DFT results

With DFT-HSE06, we obtain for a Si dangling bond (backed by three Si, a centre of the Pb family) near the interface of SiO2 on Si(001) under 1.5% biaxial compression (0.9 Å deep in Si, measured from interface 1) (remark: one site in one model; one charge is only metastable; this method failed its lab check) a vertical level above valence band of Si (charge +1 to 0) of 0.20 eV, a relaxation energy after the vertical transition (charge +1 to 0) of 0.29 eV and a mass-weighted displacement ΔQ between the charge states (+1/0) of 2.4 amu^½ Å.
With DFT-HSE06, we obtain for a Si dangling bond (backed by two Si and one O) near the interface of HfO2 on Si(001) (0.6 Å into the Si from interface 2, the lower (001) face of Si against HfO2) (remark: one site in one model; this method failed its lab check; includes rebonding) a vertical level above valence band of Si (charge +1 to 0) of 0.90 eV, a relaxation energy after the vertical transition (charge +1 to 0) of 0.58 eV, a vertical level above valence band of Si (charge 0 to +1) of -0.25 eV, a relaxation energy after the vertical transition (charge 0 to +1) of 0.57 eV and a mass-weighted displacement ΔQ between the charge states (+1/0) of 7.4 amu^½ Å.
With DFT-HSE06, we obtain for an O vacancy near the interface of HfO2/SiO2 on Si(001) (0.1 Å deep in a-SiO2 from interface 1 with the top (001) surface of Si, 2-fold Si-coordinated site) (remark: one site in one model; one charge is only metastable; this method missed its lab check) a vertical level above valence band of Si (charge -2 to -1) of 1.16 eV, a relaxation energy after the vertical transition (charge -2 to -1) of 0.35 eV and a mass-weighted displacement ΔQ between the charge states (-1/-2) of 3.0 amu^½ Å.